compound; space group; system; functional; remark; highest Γ-point phonon frequency [1/cm]
MgCu2In; P4/mmm; -; PET-OMat-S (machine-learned potential); without LO-TO splitting; 256
Tl2CaI4; C2/m, No. 12; under 3 GPa pressure; GGA-PBEsol; without LO-TO splitting; 202
ZnTi4; I4/mmm, No. 139; biaxially strained by -2.4% in the (100) plane; r²SCAN; without LO-TO splitting; 269
HgSrO2; P63/mmc, No. 194; in the unit cell of CaHgO2; r²SCAN; without LO-TO splitting; 816
ZnSn2N; P63/mmc, No. 194; -; CHGNet 0.3.0 (machine-learned potential); without LO-TO splitting; 215
Cu2GeSe3; Cmc21, No. 36; -; r²SCAN; without LO-TO splitting; 277
Pd2LaSb; R-3m, No. 166; -; PET-OMAD-S (machine-learned potential); without LO-TO splitting; 170
TaMoVCrC2; P4mm; +1% uniaxial strain along [110]; HSE; without LO-TO splitting; 732